First-principles data

The point defect Ni_Si in β-silicon carbide (charge +2) was studied in PBEsol (partly with r2SCAN force constants) + T-matrix (remark: not checked against measurements; the defect's scattering is probably a little low; a charged defect's resonance can depend on the cell's size; from a small supercell, whose images affect the defect strongly), where its lowest-lying phonon scattering resonance frequency, phase-shift derived, sharp or broad equals 6.0 THz.
Ce on Al's site in wurtzite AlN (P63mc) (charge +1) was studied in HSE06 (partly with r2SCAN force constants) + T-matrix (remark: not checked against measurements; the defect's scattering is probably a little low; a charged defect's resonance can depend on the cell's size), where its lowest-lying phonon scattering resonance frequency, phase-shift derived, sharp or broad equals 2.8 THz.
Within r2SCAN + T-matrix, the point defect Au_Mg in rock-salt magnesium oxide (charge +1, 2 unpaired electrons) (remark: not checked against measurements; the defect's scattering is probably a little low; a charged defect's resonance can depend on the cell's size; leaves out scattering by the defect's spin or reorientation) is found to have a lowest-lying phonon scattering resonance frequency, phase-shift derived, sharp or broad of 3.8 THz.
Within PBEsol (partly with r2SCAN force constants) + T-matrix, the point defect P_Ga in zinc-blende gallium arsenide (F-43m, no. 216) (charge +2) (remark: not checked against measurements; the defect's scattering is probably a little low; a charged defect's resonance can depend on the cell's size) is found to have a lowest-lying phonon scattering resonance frequency, phase-shift derived, sharp or broad of 3.2 THz.
In on C's site in C (Fd-3m) (charge -1) was studied in HSE06 (partly with r2SCAN force constants) + T-matrix (remark: not checked against measurements; from a small supercell, whose images affect the defect strongly), where its lowest-lying phonon scattering resonance frequency, phase-shift derived, sharp or broad equals 6.3 THz.
Within PBEsol (partly with r2SCAN force constants) + T-matrix, the point defect Nb_Si in silicon-I (charge -1, 2 unpaired electrons) (remark: not checked against measurements; leaves out scattering by the defect's spin or reorientation; from a small supercell, whose images affect the defect strongly) is found to have a lowest-lying phonon scattering resonance frequency, phase-shift derived, sharp or broad of 2.0 THz.
The point defect O_i in boron nitride (F-43m, no. 216) (neutral) was studied in PBEsol (partly with r2SCAN force constants) + T-matrix (remark: not checked against measurements; from a small supercell, whose images affect the defect strongly), where its lowest-lying phonon scattering resonance frequency, phase-shift derived, sharp or broad equals 6.7 THz.
Ag on Zn's site in ZnInGaO4 (R3m) (ordered model, charge +1) was studied in HSE06 (partly with r2SCAN force constants) + T-matrix (remark: not checked against measurements; the defect's scattering is probably a little low; a charged defect's resonance can depend on the cell's size; the real, disordered material conducts heat much less well), where its lowest-lying phonon scattering resonance frequency, phase-shift derived, sharp or broad equals 2.0 THz.
The point defect C_O in β-gallium oxide (C2/m, no. 12) (threefold (two tetrahedral Ga neighbors) O site, neutral, C relaxed off the site) was studied in HSE06 (partly with r2SCAN force constants) + T-matrix (remark: not checked against measurements), where its lowest-lying phonon scattering resonance frequency, phase-shift derived, sharp or broad equals 5.8 THz.